Simulation summary

compound, case, functional, remark, length of the reacting Mo–N bond in the transition-state structure [Å], length of the reacting Mo–C bond in the transition-state structure [Å]
a-Si3N4 with 4.3 NH2/nm² and 4.3 NH/nm², "reaction Mo(CO)6 → Mo(CO)5* + CO at a full inhibitor layer of trichloro(propyl)silane (bound by Si(nPr)Cl3 + H* → SiC3H7Cl2* + HCl; 2.6 per nm²), less one molecule per cell,, 1.16 nm² cell", r2SCAN+rVV10, one patch of a glass that a learned potential made; the slab has a lower form, 2.91, 3.11